| crystal | space group | functional | maximum spin magnetic moment on a single atom [Bohr magnetons] |
|---|---|---|---|
| K2CoMnF8 | P21/c | PBE+U | 3.790 |